DFT results

With DFT-HSE06, we obtain for a pair made of Ga-site Ca and Ga-site In in beta-Ga2O3 (space group C2/m, monoclinic) (charge +1, spin 1, on the Ga site with 6 O at a mean 2.00 Å and the Ga site with 6 O at a mean 2.00 Å, about C1 symmetry, nucleus: In with 6 O at 2.07 to 2.22 Å, part of the defect, 3.76 Å from the atom with the most spin) (remark: the isotropic part lacks core polarization) a ¹¹⁵In HFC tensor principal value closest to zero of -1.20 MHz, a principal ¹¹⁵In hyperfine coupling constant of intermediate magnitude of -1.78 MHz and a ¹¹⁵In hyperfine A-tensor eigenvalue with the largest absolute value of -1.93 MHz.